Simulation summary

At the optB88-vdW//r²SCAN+rVV10 level, an inhibitor layer of C6H6 (bound by C6H6 → C6H6*) on bare Ru(0001) surface (A = 1.57 nm² per cell) (remark: r2SCAN+rVV10 missed its lab check on layers' densities and losses) shows a saturation coverage, until sites run out or further molecules gain over 1.2 eV less than the first of 2.5 molecules per nm².